formula; symmetry; case; method; result; lab value
trigonal C4GeSi3; #156; -; PET-OMat-S (machine-learned potential); B0 198 GPa; -
HfTi2NbN4; P2/m; -; PBEsol; "density 8.670 g/cm³; average nearest-neighbor distance ⟨dNN⟩ 2.144 angstrom; lattice parameter along the a axis 5.297 angstrom; unit-cell parameter b 3.055 angstrom; unit-cell parameter c 5.308 angstrom; conventional unit-cell parameter β 109.3 °"; -
hexagonal niobium diboride; -; -; PBE; "density 6.838 g/cm³; average nearest-neighbor distance ⟨dNN⟩ 2.012 angstrom; lattice parameter along the a axis 3.108 angstrom; unit-cell parameter c 3.324 angstrom; Nb-site bond length averaged over the 12 nearest neighbours 2.446 angstrom"; density = 6.98 g/cm³ (hexagonal), a = 3.085, c = 3.311 Å (hexagonal)
trigonal AgCoCuPd; #156; (0001) in-plane biaxial strain of +1.6%; PBEsol; (0001) out-of-plane strain -1.416 %; -